Simulation summary

Q: What does r2SCAN+rVV10 give for vacancy-compensated Sc-doped Hf0.5Zr0.5O2 in the antipolar Pbca structure, 6.25% Sc on cation sites, 1.56% V_O on O sites (coherent with the (111) plane of the polar phase at -3% biaxial strain, in its own most stable orientation, one SQS supercell (Hf15Zr15Sc2O63))?
A: The mean Bader charge of Sc is 2.10 e, the mean Bader charge of Hf is 2.72 e, the mean Bader charge of Zr is 2.68 e and the mean Bader charge of O is -1.35 e.